Simulation summary

r2SCAN + SOC predicts that holes in ilmenite-type ZnSiO3 (space group R-3) has a S (600 K, doping 1e+18 cm⁻³) of 886 uV/K, a S (600 K, doping 1e+19 cm⁻³) of 687 uV/K, a S (600 K, doping 1e+20 cm⁻³) of 489 uV/K and a S (600 K, doping 1e+21 cm⁻³) of 292 uV/K.
r2SCAN+U predicts that Ca2Co3O8 (space group P-1) has a vibrational free energy F_vib at T = 50 K of 76 meV per atom, a vibrational free energy F_vib at T = 100 K of 76 meV per atom, a vibrational free energy F_vib at T = 200 K of 70 meV per atom, a vibrational free energy F_vib at T = 298 K of 58 meV per atom, a vibrational free energy F_vib at T = 600 K of -14 meV per atom and a vibrational free energy F_vib at T = 1000 K of -162 meV per atom.
r2SCAN + SOC gives electrons in K2NaBP2 (space group C2/m) a highest power factor normalised by the relaxation time at room temperature of 10 ×10¹⁰ W/(m K² s), a highest power factor normalised by the relaxation time at 600 K of 19 ×10¹⁰ W/(m K² s) and a highest power factor normalised by the relaxation time at 900 K of 24 ×10¹⁰ W/(m K² s).
r2SCAN and HSE06 gives monoclinic AgF6Pd (space group Cc) (remark: signs depend on the cell's orientation) a piezoelectric stress constant (e11) of -0.25 C/m², a piezoelectric stress constant (e12) of -0.20 C/m², a piezoelectric stress constant (e13) of -0.25 C/m², a piezoelectric stress constant (e15) of -0.12 C/m², a piezoelectric stress constant (e24) of -0.19 C/m² and a piezoelectric stress constant (e26) of 0.41 C/m².
r²SCAN gives tetragonal Ag2Cu2S4Ti (space group I-42m) a n (E ⊥ c) of 2.732 and a n (E ∥ c) of 2.659.
r²SCAN predicts that monoclinic CuO10P2Ti2 (space group P2_1/c) (at a temperature of 300 K) has a cubic anharmonic force as a percentage of the harmonic force at classical thermal displacements of 13, a four-phonon scattering as a percentage of all scattering of heat-carrying phonons of 21 and a percentage of κ_lat carried by phonon coherences of 18.
HSE06 + SOC gives electrons in YSbS3 (space group P21/m) a S (300 K, doping 1e+18 cm⁻³) of -586 uV/K, a S (300 K, doping 1e+19 cm⁻³) of -388 uV/K, a S (300 K, doping 1e+20 cm⁻³) of -193 uV/K and a S (300 K, doping 1e+21 cm⁻³) of -29 uV/K.
r²SCAN predicts that triclinic Ca2MnN3 (space group P-1) has a vibrational free energy F_vib at T = 50 K of 66 meV per atom, a vibrational free energy F_vib at T = 100 K of 65 meV per atom, a vibrational free energy F_vib at T = 200 K of 56 meV per atom, a vibrational free energy F_vib at T = 298 K of 39 meV per atom, a vibrational free energy F_vib at T = 600 K of -48 meV per atom and a vibrational free energy F_vib at T = 1000 K of -218 meV per atom.
r2SCAN + SOC predicts that p-type transport in triclinic La2Mo2O9 (space group P1) (remark: The holes are so heavy that they may hop rather than move in bands, which the calculation assumes) has a S (600 K, doping 1e+18 cm⁻³) of 790 uV/K, a S (600 K, doping 1e+19 cm⁻³) of 592 uV/K, a S (600 K, doping 1e+20 cm⁻³) of 394 uV/K and a S (600 K, doping 1e+21 cm⁻³) of 194 uV/K.
r²SCAN predicts that orthorhombic BPrS3 (space group Pna2_1) (at a temperature of 300 K) has a lattice thermal conductivity (κl) along [100] of 1.2 W/m-K, a LTC along the b-axis of 1.3 W/m-K and a c-axis phonon thermal conductivity kph of 2.1 W/m-K.
r2SCAN and r2SCAN+rVV10 predicts that rhombohedral SbSiTe3 (space group R-3) has a static dielectric constant κ of 33.3.
HSE06 + SOC gives n-type carriers in olivine-type GeInLiO4 a S (900 K, doping 1e+18 cm⁻³) of -500 uV/K, a S (900 K, doping 1e+19 cm⁻³) of -305 uV/K and a S (900 K, doping 1e+20 cm⁻³) of -130 uV/K.